Simulation summary

Calculations on Sr2ZrTiO6 [I4/m] with PBEsol yield a formation enthalpy of -3.32 eV per atom.